Simulation summary

crystal	space group	system	method	remark	substitution energy E_sub [eV]
HfPtSi	No. 62	substitutional silver impurity at the hafnium site, 1 in 8	r²SCAN	-	3.3
Y6PdIn2	No. 189	substitutional zirconium impurity at the yttrium site (14-fold site), 1 in 18	PET-MAD-S 1.6 (machine-learned potential)	-	0.5
Y3IrRhPtZn3	P3	Co substituting for Rh, 1 in 6	PBEsol	-	1.3
LaPd4Se2	No. 136	substitutional sulfur impurity at the selenium site, 1 in 8	HSE06	-	0.1
LaCuGa	No. 157	substitutional platinum impurity at the copper site (next to 3 Ga and 6 La), 1 in 18	vdW-DF3-opt1	doubtful: it includes the strain energy of another functional's geometry	-1.9
SrPd2Bi2	No. 2	substitutional germanium impurity at the bismuth site (5-fold site), 1 in 12	r²SCAN	-	-0.2
NaRuBi2O6	No. 146	substitutional sulfur impurity at the oxygen site (3-fold site), 1 in 18	BLYP	doubtful: it includes the strain energy of another functional's geometry	2.4
AlB2-type yttrium diboride	-	substitutional antimony impurity at the yttrium site, 1 in 18	r²SCAN	-	3.5
Pt3Si	Pnma	Zn substituting for Pt (site 2 of 2), 1 in 24	r²SCAN	-	0.3
In7As4Sb3	No. 146	substitutional silicon impurity at the arsenic site (site 2 of 2), 1 in 8	r²SCAN	-	1.6
Mn2Al	No. 139	substitutional rhenium impurity at the manganese site, 1 in 18	MACE-MPA-0 (machine-learned potential)	-	0.1
chalcopyrite ZnSnP2	I-42d	Mo substituting for Zn, 1 in 8	vdW-DF3-opt1	doubtful: it includes the strain energy of another functional's geometry	1.7
Ca2RhAgN	No. 123	substitutional zirconium impurity at the calcium site, 1 in 12	HSE06	-	-0.1
titanium triselenide	No. 11	substitutional tellurium impurity at the selenium site (site 3 of 3), 1 in 24	SOGGA	doubtful: it includes the strain energy of another functional's geometry	0.6
In4BiTe2	No. 141	substitutional sulfur impurity at the tellurium site, 1 in 8	PBEsol	-	-0.2
BaPtGe3	I4mm	Pd substituting for Pt, 1 in 5	SCAN+rVV10	doubtful: it includes the strain energy of another functional's geometry	0.6